DFT results

According to LDA, a (110)-oriented film of CaPdBi (about 7 Å thick, with Sr for the outermost Ca) has an E_vac − E_F of 3.48 eV. At the vdW-DF level, the (1 1 0) surface of Co4ZnAl5 (space group #123) (8.0 Å film) shows an E_vac − E_F of 4.54 eV.